{"formula": "parallel bilayer of PtSe2 on HfSe2 midway between AbC AbC and AbC BcA stacking", "case": "stacking sequence read from the bottom up, capital letters denote anions, lattice-matched by strain", "xc": "r2SCAN+rVV10", "remark": "not checked against measurements", "interlayer sliding energy measured from the AbC AbC registry [meV per unit cell]": 26.71, "d_int (distance between the layers' facing atomic planes) [Å]": 3.239, "electrostatic potential of the top vacuum region relative to the bottom one [mV]": -21.2}
{"formula": "HfO₂:V,N (P21/c monoclinic) with 3.12% cation-site V and 1.56% anion-site N", "case": "fully relaxed, single Hf₃₁VO₆₃N SQS", "xc": "r2SCAN+rVV10", "remark": "not checked against measurements", "Hill average of the bulk modulus, KH [GPa]": 188, "Hill average of the shear modulus, μH [GPa]": 101}
{"formula": "one Mo atom on free-standing monolayer 1H-MoTe2 with O in place of one Te of the upper face", "xc": "r2SCAN+rVV10", "remark": "not checked against measurements; a trap on the path costs more to leave; from below, a trap on the path costs more to leave", "crossing barrier from the upper face to the lower face, with the landed adatom as initial state [eV]": 1.50, "activation energy for passing through the sheet from below, starting from the landing site [eV]": 0.81}
{"formula": "a-In–Ga–Zn–O with cation ratio In:Ga:Zn = 1:3:6", "case": "O atom (neighbours Ga at 1.84 Å (which has 4 O), Zn at 1.89 Å (3 O), In at 2.06 Å (5 O); 2.56 Å from the defect) at an O vacancy (charge +2; the missing O was bonded to 1 In and 3 Zn; nearest metals Zn at 2.2 Å, In at 2.4 Å, Zn at 2.8 Å, Ga at 3.0 Å and Zn at 3.0 Å), convolved with a 1 eV broadening function, energies calibrated on the observed peak of ZnO", "xc": "LAK with a full core hole on r2SCAN geometries", "remark": "not checked against measurements; a learned potential made the glass", "σ_peak (O K-edge absorption, 1st of 3 peaks) [Mb]": 1.15, "peak absorption cross section at the oxygen K edge (2nd peak out of 3) [Mb]": 0.77, "O K-edge absorption cross section at the 3rd of 3 peaks [Mb]": 0.48}
{"formula": "H-containing amorphous SiOCN (11 at.% H, simulated as Si₄₀O₄₀N₁₈C₁₀H₁₄)", "case": "reaction Si-C + H2 → Si-H + H-C of one molecule with one Si-C bond, at one 1.83 Å bond picked as typical, with the attacked Si bonded to 1 O, 1 N and 2 C, and the leaving C to 4 Si at angles of 105°, 107° and 117° to the bond", "xc": "PBE0-D3(BJ) on r2SCAN+rVV10 geometries", "remark": "not checked against measurements; the glass is a bond-switching model", "pre-reaction complex (PRC) formation energy from the free gas molecule and the empty glass host [eV]": -0.16}
{"formula": "HfZrO4", "sg": "Pc", "case": "Pt on Hf's site, net spin 1 μB at charge +1 and 0 μB at charge 0", "xc": "HISS", "remark": "the host also self-traps holes; from an extrapolated curve; such barriers missed their lab check, and real ones can be far lower", "ΔEb for hole capture, q = 0 (classical, from potential energy curves along the configuration coordinate) [eV]": 0.03}
{"formula": "clean Cu(111)", "case": "Zn atom (in C2H5Zn; bonded to C, and to 3 Cu of the surface) of reacted ZnEt2 (split into C2H5Zn (on Cu) and C2H5 (on Cu)), at a coverage of 0.67/nm²", "xc": "r2SCAN ΔSCF on r2SCAN+rVV10 geometries", "remark": "its lab check passed, but had no case like this; its calibration, in a metal, may not carry over; other products may be lower", "Zn 2p3/2 core-level binding energy (CLBE, Fermi-level reference, aligned to one measured peak) [eV]": 1021.26}
{"formula": "e + CH₃CHFCH₃ → H + CH₃CFCH₃+ + 2e (dissociative ionization, gas phase)", "case": "parent molecule: 2-fluoropropane", "xc": "r2SCAN-D4//ωB97X-D3(BJ)", "0 K thermochemical limit for the reaction [eV]": 11.00}
{"formula": "gas-phase oxidative addition Ru(acac)2(CO) + HCl → RuH(acac)2Cl(CO)", "case": "acac: acetylacetonate", "xc": "PW6B95-D3(BJ)//ωB97X-D3(BJ)", "remark": "the same calculation in ωB97M-V missed its lab check on activation energies", "enthalpic barrier at 298 K from infinitely separated reactants along the singlet reaction path [kJ mol⁻¹]": 54.8}
{"formula": "Cl-terminated Si(001)-(2×1)", "case": "reaction GeH4(g) + Cl* → H* + GeH3Cl(g) (exchange with a surface group; the two bonds swap partners) at a surface Ge atom next to Ge, cell cross-section 2.36 nm² parallel to the surface", "xc": "transition-state theory on RPBE//r2SCAN+rVV10", "remark": "not checked against measurements", "lg(r/s⁻¹) per free surface site, gas → TS, 1 Torr, 400 °C": -13.1, "lg(r/s⁻¹) per free surface site, gas → TS, 1 Torr, 600 °C": -9.4, "lg(r/s⁻¹) per free surface site, gas → TS, 1 Torr, 800 °C": -7.0, "lg(r/s⁻¹) per free surface site, gas → TS, 1 Torr, 1000 °C": -5.4}
{"formula": "Ca1 Ge2 Ni2", "sg": "I4/mmm", "xc": "DFT-HSE06", "remark": "not checked against measurements; this method has a lower state, which isn't used", "combined area of the spin-up and spin-down Fermi surfaces [Å⁻²]": 31.6, "mean Fermi velocity vF [×10⁵ m/s]": 7.47, "g(EF), electronic density of states per atom at the Fermi level [states/(eV atom)]": 0.446}
{"formula": "IGZO", "sg": "P2/m", "case": "zinc-on-gallium antisite, Ga and Zn ordered in rows, charge 0, spin 1/2, about Cs symmetry, nucleus: Zn with 5 O at 1.96 to 2.17 Å, 2.07 Å from the atom with the most spin, mean of 2 alike", "xc": "PBEsol on HSE06 geometries", "remark": "the isotropic part lacks core polarization", "a_iso(⁶⁷Zn) [MHz]": -12.1, "b(⁶⁷Zn) (hyperfine convention A∥ = a + 2b) [MHz]": -1.08}
{"formula": "dissociative ionization of gaseous ZnCl(NiPr₂) to ZnCl⁺ + NiPr₂ + 2e⁻ by electron impact", "xc": "r2SCAN-D4//ωB97X-D3(BJ)", "remark": "not checked against measurements", "0 K thermochemical limit for the reaction [eV]": 11.97}
{"formula": "amorphous SiO₂ surface with an OH density of 4.1 nm⁻²", "case": "Mo(CO)6 adsorbed, cell footprint 1.45 nm²", "xc": "r2SCAN+rVV10", "remark": "one patch of a glass that a learned potential made; the slab has a lower form", "nearest-neighbour distance from the molecule's O to surface H [Å]": 1.90, "Q_Bader(adsorbate) [e]": 0.00}
{"formula": "α-Al2O3", "sg": "R-3c", "case": "Re on Al's site", "xc": "r2SCAN with HSE06 band edges", "remark": "spin-orbit coupling matters here, and is left out; less sure for a partly filled d or f shell; the host's gap may be too narrow", "charge-state transition level (+2/+1) referenced to the VBM [eV]": 2.08, "charge-state transition level (+2/+1) under the CBM [eV]": 6.03, "charge-state transition level (+1/0) referenced to the VBM [eV]": 4.80, "charge-state transition level (+1/0) under the CBM [eV]": 3.31, "charge-state transition level (0/−1) referenced to the VBM [eV]": 6.10, "charge-state transition level (0/−1) under the CBM [eV]": 2.01}
{"formula": "gas-phase reaction Ir(allyl)(chd) + H2 → IrH(chd) + propene", "case": "chd: 1,3-cyclohexadiene", "xc": "CCSD(T)//PBE0-D3(BJ)", "remark": "not checked against measurements", "ΔH_rxn at 298 K [kJ mol⁻¹]": 100.5}
{"formula": "(Zn, Si)-codoped w-AlN with Zn on 8.33% and Si on 8.33% of cation sites", "case": "(0001) film, εxx = εyy = +2%, single SQS cell (Al₄₀Zn₄Si₄N₄₈)", "xc": "r2SCAN+rVV10", "remark": "not checked against measurements", "longitudinal bulk acoustic wave velocity along the c axis, open circuit [km s⁻¹]": 10.23}
{"formula": "a-In–Ga–Zn–O with cation ratio In:Ga:Zn = 4:1:1", "case": "In atom (with a share of the trapped electrons; neighbours O at 2.09, 2.09 and 2.11 Å; nearest metal Ga at 2.61 Å; 2.21 Å from the defect) at an O vacancy holding one H (charge -1; as H on metal; the missing O was bonded to 3 In and 1 Ga; nearest metals In at 2.2 Å, In at 2.2 Å, Ga at 2.6 Å, In at 2.9 Å and In at 3.0 Å)", "xc": "DFT-r2SCAN", "remark": "not checked against measurements; a learned potential made the glass; metals trap two of the electrons, and in HSE06 such forms are almost never as stable as charge +1; includes a lasting rearrangement of the glass; without the cell's charged background, about 0.2 eV higher per unit of positive charge; with the core hole its sign may differ", "In 1s BE shift (initial state only) vs. mean In BE of the defect-free film [eV]": 0.22, "initial-state In 1s core-level binding energy shift relative to the same atom in the defect-free structure [eV]": 0.27}
{"formula": "(110) ZnF₂ with one additional ZnF₂ unit", "case": "reaction Zn* + F* + SiCl4(g) → ZnCl* + SiFCl3(g) at the added Zn atom (originally bonded to 5 F), simulation cell with a 1.65 nm² cross-section parallel to the surface", "xc": "RPBE//r2SCAN+rVV10", "remark": "not checked against measurements", "reaction energy of ligand uptake [eV]": -0.79}
{"formula": "O vacancy near the SiO₂/4H-SiC(11̄00) interface", "case": "1.2 Å from interface 2 in a-SiO₂, coordinated by 2 Si", "xc": "DFT-HSE06", "remark": "one site in one model; the defect moves or rebonds away from this site; this method missed its lab check; includes rebonding", "ΔQ (0/-2) [amu^½ Å]": 10.2}
{"formula": "fcc Ir", "sg": "Fm-3m", "xc": "rev-vdW-DF2", "closest Ir–Ir separation [Å]": 2.729}
{"formula": "gas-phase reaction [AlMe2(OH)]2 → 2 AlMe2(OH)", "xc": "ωB97M-V//PBE0-D3(BJ)", "remark": "not checked against measurements", "dissociation enthalpy ΔH at 298 K [kJ mol⁻¹]": 228.9, "reaction Gibbs energy, ΔrG, at T = 298 K and p = 1 bar [kJ mol⁻¹]": 166, "reaction Gibbs energy, ΔrG, at T = 500 K and p = 1 bar [kJ mol⁻¹]": 123, "reaction Gibbs energy, ΔrG, at T = 700 K and p = 1 bar [kJ mol⁻¹]": 81}
{"formula": "conversion of adsorbed CH₂CHCHCH₂O and adsorbed oxygen into adsorbed CH₂CHCHCHO and adsorbed OH on Rh(211)", "xc": "harmonic transition-state theory on r2SCAN+rVV10//rev-vdW-DF2", "remark": "the same calculation in rev-vdW-DF2 missed its lab check on barriers; the slab's lower magnetic state isn't used", "log10 k_fwd (s⁻¹ per site, unit coverages) at 200 °C": 0.1, "log10 k_fwd (s⁻¹ per site, unit coverages) at 300 °C": 2.4, "log10 k_fwd (s⁻¹ per site, unit coverages) at 400 °C": 3.9, "lg(k_rev/s⁻¹) at 300 °C, site-normalised, unit coverages": -7.0}
{"formula": "fluorinated monoclinic HfO₂(001) carrying 7.6 μ-F per nm², after 0.9 HF per nm² have adsorbed", "case": "simulation cell with a 1.05 nm² cross-section parallel to the surface", "xc": "r2SCAN+rVV10", "remark": "from a provisional projection; the starting surface has a lower form", "mean ICOHP before surface modification of the Hf–F and Hf–O backbonds that stay unbroken (surface Hf that binds 1 of the added F atoms) [eV]": -5.07, "post-modification mean ICOHP of intact back-bonds to F and O at surface Hf sites with 1 added F [eV]": -4.16}
{"formula": "aluminum and tungsten co-doped Hf₀.₅Zr₀.₅O₂, monoclinic P21/c polymorph, 6.25% and 3.12% of cation sites respectively", "case": "fully relaxed, single Zr₁₅Hf₁₄Al₂WO₆₄ SQS", "xc": "r2SCAN+rVV10", "remark": "not checked against measurements", "calculated energy gap (counting any defect levels) [eV]": 2.83}
{"formula": "pristine TiN(100)", "case": "reaction BuSH → SBu* + H* (by S-H scission, with the H going to the surface's N; BuSH = butanethiol), cell footprint 1.16 nm²", "xc": "r2SCAN+rVV10", "remark": "not checked against measurements", "energy change of reaction from isolated reactants to adsorbed products [eV]": -1.10}
{"formula": "gas-phase dissociation RuCpH(CO) → RuH(CO) + Cp", "xc": "ωB97M-V//ωB97X-D3(BJ)", "remark": "not checked against measurements", "0 K bond dissociation energy [eV]": 3.75}
{"formula": "Cu2Mo3Se4", "sg": "P-1", "case": "r2SCAN structure, axes a < b < c", "xc": "LAK + Boltzmann transport with a constant mean free path", "remark": "not checked against measurements", "orbital contribution to the transverse MR ratio (3-axis avg., B·λ = 100 T·nm) [%]": 2.2, "orbital contribution to the transverse MR ratio (3-axis avg., B·λ = 1000 T·nm) [%]": 62, "orbital Δρ/ρ (B ∥ I, three-axis average, Bℓ = 100 T nm) [%]": 1.3, "orbital Δρ/ρ (B ∥ I, three-axis average, Bℓ = 1000 T nm) [%]": 28}
{"formula": "clean Ru(0001)", "case": "(2,4-dimethylpentadienyl)(ethylcyclopentadienyl)ruthenium adsorbed on a full inhibitor layer of acetylacetone (enol) (bound by Hacac → C5H7O2* + ½ H2; 2.5 per nm²), cell footprint 1.57 nm²", "xc": "r2SCAN+rVV10", "smallest separation between an H atom of the molecule and an O atom of an inhibitor [Å]": 2.25, "height of the precursor Ru atom above the topmost heavy atom of the undisturbed layer [Å]": 0.2, "Q_Bader(adsorbate) [e]": 0.00}
{"formula": "amorphous Ta₂O₅ surface with an OH density of 4.7 nm⁻²", "case": "Mo(CO)6 adsorbed, cell footprint 1.27 nm²", "xc": "optB88-vdW//r2SCAN+rVV10", "remark": "not checked against measurements; one patch of a glass that a learned potential made; the slab has a lower form", "molecular adsorption energy, E(surface + molecule) − E(surface) − E(molecule) [eV]": -0.91}
{"formula": "amorphous In-Ga-Zn oxide (In:Ga:Zn = 3:1:2)", "case": "O atom (bonded to 1 In, 2 Ga and 1 Zn at 1.82 to 2.26 Å), defect-free, quenched sample 2", "xc": "HSE06 on r2SCAN geometries", "remark": "such values missed their lab check; a learned potential made the glass", "C_Q (e²qQ/h) of ¹⁷O [MHz]": -3.04}
{"formula": "Zr adatom on suspended graphene with a V4 vacancy (a C atom plus its three nearest neighbours)", "xc": "r2SCAN+rVV10", "remark": "this method missed its lab check", "depth of the deepest binding site below the free-atom energy (positive if bound) [eV]": 6.97, "transition-state energy relative to the isolated atom, for passage through the sheet [eV]": -6.78, "adsorption energy at the most stable site relative to bulk Zr, negative if more stable than the bulk [eV]": -1.01, "energy relative to bulk Zr at the transition state for passing through [eV]": -0.82, "energy at the most stable site relative to an adatom on the pristine sheet [eV]": -5.11, "relative energy of the pass-through transition state (zero: adatom on pristine sheet) [eV]": -4.91}